* AgAl4(10-11) surface [No. 166], thickness t = 5.0 Å: GGA-PBEsol surface energy γ 1.01 J m-2
* Cu2Ti3TeP6O24 [No. 146]: MACE-MPA-0 (machine-learned potential) formation energy from the elements -2.32 eV per atom
* hexagonal CrSi2: AM05 theoretical direct gap Eg,dir 0.516 eV; vs experiment: smallest direct gap = 0.67 eV (optical absorption)
* YAl2Ge2 [No. 164], silicon substitutional on germanium, on 1 of 12 sublattice sites: GGA-PBE mean density of states in a window of roughly ±0.4 eV centred on EF 0.314 states/eV per atom
* RhCuAl4(100) surface [No. 97], thickness t = 8.9 Å: DFT-LDA average distance from each atom to its closest neighbor 2.453 angstrom, film thickness measured between the outermost atomic centers 7.607 angstrom, smallest interatomic separation 2.412 angstrom
* Ti2Sn3S5Se5 [No. 156]: PBE+D3(BJ) theoretical HOMO-LUMO gap 0.054 eV
* SnGeBi4Te8 [No. 8], 2D sheet, 1-layer-thick film: PET-OMat-S+D3(BJ) (machine-learned potential) cleaving energy 0.49 J m-2
* Th2Al [No. 140]: DFT-LDA mean density of states in a window of roughly ±0.2 eV centred on EF 1.005 states/eV per atom
* RuCoSi2(110) surface [No. 123], thickness t = 6.1 Å: GGA-PBEsol average distance from each atom to its closest neighbor 2.374 angstrom, film thickness measured between the outermost atomic centers 4.137 angstrom, smallest interatomic separation 2.270 angstrom
* NiB, (001) film, about 9 Å thick: GGA-PBEsol mean density of states in a window of roughly ±0.2 eV centred on EF 0.285 states/eV per atom
* NaCl-type LuBi(001) surface, thickness t = 9.3 Å: GGA-PBE (remark: doubtful) E_vac − EF 3.76 eV
* PbPTe3 [No. 148], 2D sheet, number of layers: 2: r2SCAN+rVV10 theoretical direct gap Eg,dir 1.361 eV